## α-diarsenic tritelluride, P_As, 4i site, CN = 3 (Te), mean d = 2.67 Å
HSE06 results
d_min(P–Te), q = 0: 2.48 angstrom
off-center displacement of P (charge state 0): 0.11 angstrom

## rhombohedral diantimony tritelluride, P_Sb
r²SCAN+rVV10 results
d_min(P–Te), q = 0: 2.63 angstrom
off-center displacement of P (charge state 0): 0.13 angstrom